First-principles data

| Crystal | Space group | Case | expt. | Theory | Remark | Result |
|---|---|---|---|---|---|---|
| Bi4SeS5 | Pm | sheet, 2 layers | - | r²SCAN+D4 | - | calculated band gap 1.0 eV |
| TiTaSi4 | Amm2 | silicon-site germanium (site 3 of 4), 25% Ge doping | - | r²SCAN+SOC | - | electronic density of states near the Fermi level (within about 0.4 eV) 0.404 states/eV per atom |
| TiO2(10-11) surface | P3_121 | t_film = 7.8 Å | TiO2 (anatase, I41/amd): ionisation energy = 7.3 eV (valence band maximum relative to vacuum) | LDA | - | ionization energy 8.2 eV |
| α-Pt2Si(100) surface | - | t_film = 9.8 Å | - | GGA-PBE | - | surface formation energy 1.6 J/m^2 |
| H2NiO2 | P-3m1 | sheet, 3 layers | - | r²SCAN+rVV10 | - | energy of cleavage 0.7 J/m^2 |
| HfSnS4(110) surface | Imma | t_film = 7.7 Å | - | GLLB-SC | - | calculated E_g (direct) 2.011 eV |
| Ba5SrGaBiO2 | Pmm2 | - | - | r²SCAN+rVV10 | - | electronic density of states near the Fermi level (within about 0.4 eV) 0.322 states/eV per atom |
| TiSi2 | C2/c | silicon-site aluminum (12-fold site), 1-in-20 replacement | - | GGA-PBEsol | - | substitution energy 0.3 eV |
| Zn3CdTeSe2S | Cm | - | - | GGA-PBEsol | - | cell volume per atom 24 Å3/atom |
| In2AlGaSb4 | Pm | - | - | LDA | - | bulk modulus B_0 49 GPa |
| perovskite BaZrS3(001) surface | - | t_film = 10.5 Å | - | AM05 | doubtful: a label or description may not fit the structure that was computed | EA 4.7 eV |
| Hf2Zr2C3N(11-20) surface | R-3m | t_film = 8.2 Å | - | GGA-PBEsol | - | ⟨d_NN⟩ 2.204 Å; film thickness (nucleus to nucleus) 6.467 Å; closest atom–atom distance 2.150 Å |
| Cr3Ga | Pm-3n | Ge substituting for Ga, 1 in 8 | - | TPSS | - | electronic density of states near the Fermi level (within about 0.4 eV) 0.672 states/eV per atom |
| Li2SiO3(110) surface | Cmc2_1 | t_film = 4.6 Å | - | PET-OMAD-S (machine-learned potential) | - | surface formation energy 1.6 J/m^2 |
| Ba3Al2Si2(010) surface | Immm | t_film = 10.0 Å | - | GGA-PBE | - | E_vac − E_F 1.2 eV |
| Bi2TaSbO8 | Immm | - | - | MACE-MPA-0 (machine-learned potential) | - | enthalpy of formation -1.9 eV atom⁻¹ |
| WMoN2(100) surface | Imm2 | t_film = 5.7 Å | - | LDA | - | E_vac − E_F 4.5 eV |
| AlGaN2 | P3m1 | - | - | GGA-PBEsol | - | cell volume per atom 11 Å3/atom |
| AuSb2GaTe5 | P3m1 | neutral Au vacancy, 36-atom cell | - | rVV10 | - | electronic density of states near the Fermi level (within about 0.4 eV) 0.452 states/eV per atom |
| Cd6Te5Se | P31m | - | - | Stillinger-Weber (force field) | - | c44 19.58 GPa; ν (Hill average) 0.292; longitudinal sound speed in the polycrystalline material 3.524 km s⁻¹; polycrystalline shear wave velocity 1.910 km s⁻¹; Θ_D (elastic) 198.1 K |
| ZnZr2 | I4/mmm | neutral N interstitial, 27-atom cell | - | LDA | - | electronic density of states near the Fermi level (within about 0.4 eV) 0.902 states/eV per atom |
| WHfS2Te2 | P-6m2 | neutral tellurium-on-sulfur antisite, 24-atom cell, μ_i = μ_i(pure element) | - | PET-MAD-S 1.6 (machine-learned potential) | doubtful: it includes the strain energy of another functional's geometry | formation energy 1.6 eV |
| B2 NiMn(110) surface | Pm-3m | t_film = 6.1 Å | - | SevenNet-0 (machine-learned potential) | - | surface formation energy 1.5 J/m^2 |
| Mn3Pt(0001) surface | P6_3/mmc | t_film = 7.9 Å | - | GGA-PBE | doubtful | electronic density of states at the Fermi level N(E_F) 0.535 states/eV per atom |
| CrMo3C2N2(11-20) surface | P-3m1 | t_film = 5.7 Å | - | GGA-PBEsol | doubtful | ⟨d_NN⟩ 1.996 Å; film thickness (nucleus to nucleus) 4.098 Å; closest atom–atom distance 1.876 Å |
| MoSeTe | P3m1 | molybdenum-site niobium (site 2 of 4), 8.33% Nb doping | - | rev-vdW-DF2 | - | a-axis length 3.434 Å; c 26.80 Å; average distance from the dopant site to its 6 nearest neighbors 2.603 Å; atomic volume change ΔΩ/Ω_0 0.080 % |
| Bi2Sb2STe5 | P1 | neutral missing tellurium atom (site 5 of 5), 30-atom cell, μ_i = μ_i(pure element) | - | GGA-PBE | doubtful: it includes the strain energy of another functional's geometry | formation energy 0.9 eV |
| TaWMo | Fmm2 | - | - | r²SCAN | doubtful: it includes the strain energy of another functional's geometry | enthalpy of formation -0.1 eV atom⁻¹ |
| TiNbB2(010) surface | Amm2 | t_film = 4.9 Å | - | r²SCAN+rVV10+SOC | doubtful: it includes the strain energy of another functional's geometry | surface formation energy 4.0 J/m^2 |
| Sn3S2Se3Te | Cm | two-dimensional crystal, 2-layer | - | LDA | - | electronic density of states near the Fermi level (within about 0.2 eV) 0.119 states/eV per atom |
| hR6-CaSi2(11-20) surface | - | t_film = 5.8 Å | - | PBE+D3 | doubtful: it includes the strain energy of another functional's geometry | surface formation energy 1.0 J/m^2 |
| rock-salt SnTe | Fm-3m | (001) surface, 9.4 Å film | SnTe (Fm-3m): electron affinity = 4.2 eV (8e+20 carriers per cm³, from Al-Al2O3-SnTe junction, tunnelling) | HSEsol | - | EA 3.8 eV |